Computed values

EuPdCuP$_{2}$ in I$\bar{4}$m2 / r2SCAN meta-GGA / states at the Fermi level per eV per atom of its element (Eu 5d) 0.19 / states at the Fermi level per eV per atom of its element (Eu 4f) 0.79 / states at the Fermi level per eV per atom of its element (Pd 4d) 0.19 / states at the Fermi level per eV per atom of its element (Cu 3d) 0.087 / states at the Fermi level per eV per atom of its element (P 3p) 0.22
CrMnRhGe in F-43m / r2SCAN meta-GGA / interband ε2 (0.5 eV) 25 / interband ε2 (0.75 eV) 16 / interband ε2 (1 eV) 15 / interband ε2 (1.25 eV) 13 / interband ε2 (1.5 eV) 14 / interband ε2 (2 eV) 18
RbWCl$_{6}$ in C2/c / r2SCAN+U+rVV10 / net moment 0.0 μB/atom
Rb3Y(AsO4)2 in P-3m1 / r2SCAN meta-GGA / electron density of states mass 0.45 m_e / effective density of conduction states at 300 K 7.7e+18 per cm³ / distance to the next conduction band 1.26 eV / hole mass 7.9 m_e / hole density of states mass 9.1 m_e / effective density of valence states at 300 K 6.9e+20 per cm³
Mg$_{2}$NbPt$_{3}$Bi$_{3}$ in Cc / r2SCAN meta-GGA / volume 22 Å³/atom
AgGa$_{11}$Sn in C2/m / r2SCAN meta-GGA / mean Bader basin volume (Ag) 19.9 Å³ / mean Bader basin volume (Ga) 18.7 Å³ / mean Bader basin volume (Sn) 26.9 Å³
LaInS$_{3}$ in P2$_{1}$/m / r2SCAN meta-GGA / quadrupole coupling size (In) 181 MHz / highest NQR line (In) 30.1 MHz
Er(NO$_{3}$)$_{3}$ in P2$_{1}$/c / r2SCAN+rVV10 (remark: 4f levels left out) / energy above hull 0.0 meV/atom / density 3.80 g/cm³
PtGe$_{13}$Si$_{17}$P in Pm / r2SCAN meta-GGA / electrons per atom (filled shells, Si 3p) 2.7 / band centre from the Fermi level (filled shells, Si 3p) -4.08 eV / electrons per atom (filled shells, P 3p) 3.6 / band centre from the Fermi level (filled shells, P 3p) -4.39 eV
CsK2LiCl4 in Cmcm / r2SCAN+rVV10 / hole mass (along a) 2.2 m_e / hole mass (along b) 48 m_e
CaAl$_{2}$Si$_{6}$O$_{16}$·5H$_{2}$O in P2$_{1}$ / r2SCAN meta-GGA / electron mass (at 6° from the normal to the bc plane) 0.53 m_e / electron mass (across that direction) 0.52 m_e
Ca$_{3}$Pd$_{3}$Ag in Cmcm / r2SCAN meta-GGA / unscreened plasma energy of free electrons 3.72 eV / least unscreened plasma energy over polarisations 3.57 eV / lowest plasmon 8.95 eV / plasmonic quality −ε1/ε2 at 633 nm 0.37 / sunlight absorbed by an opaque piece 42 % / daylight through a 10 nm film 40 %
ordered Na$_{0.5}$Li$_{0.5}$CdF$_{3}$ in R3 / r2SCAN shifted to the HSE06 gap / onset of direct absorption at 1 per μm 6.40 eV / calculated onset above band gap 0.64 eV / onset of direct absorption at 10 per μm 6.91 eV / direct absorption at 589 nm 0.00 per μm / efficiency of an ideal solar cell 0.5 μm thick by direct absorption 0.0 %
Cs$_{3}$Sc(AsO$_{4}$)$_{2}$ in P$\bar{3}$m1 / r2SCAN meta-GGA / volume 18 Å³/atom
TaNi$_{9}$Si$_{2}$ in P4/mmm / r2SCAN meta-GGA / plasma frequency 2.28 eV / rms Fermi velocity 2.63 ×10⁵ m/s / resistivity times mean free path 26.3 ×10⁻¹⁶ Ω m² / lowest plasma frequency 1.23 eV / highest plasma frequency 2.65 eV / resistivity times mean free path along best axis 19.8 ×10⁻¹⁶ Ω m²
Ti$_{2}$TaRu in P4/mmm / r2SCAN meta-GGA / states at the Fermi level 0.90 per eV per atom